Calculated properties

Q: What does transition-state theory on HSE06-D3(BJ)//r2SCAN+rVV10 give for the reaction O-H* + SiH3(NSi2H6) → O-SiH3* + disilazane on amorphous SiO2 with 4.1 OH/nm² (1.45 nm² supercell, gas pressure 10 Pa) (remark: r2SCAN+rVV10 missed its lab check on sticking probabilities; one patch of a glass that a learned potential made; the slab has a lower form)?
A: The log10 of the net rate per site in s⁻¹, ignoring competing reactions (150 °C) is -0.3, the log10 of the net rate per site in s⁻¹, ignoring competing reactions (250 °C) is -0.7, the log10 of the net rate per site in s⁻¹, ignoring competing reactions (350 °C) is -0.9 and the log10 of the net rate per site in s⁻¹, ignoring competing reactions (450 °C) is -1.0.